Calculated properties

formula & symmetry & functional & result \\
\hline
monoclinic CoCu & Cm, #8 & PBE & electronic DOS in a window of about ±0.2 eV centered on the Fermi energy 0.944 states/eV per atom; spin polarisation near the Fermi level -63.57 %; largest on-site spin moment 1.609 μB \\
Co3RuSi8 & Pmmm & LDA & mean atomic volume 12.9 A^3/atom \\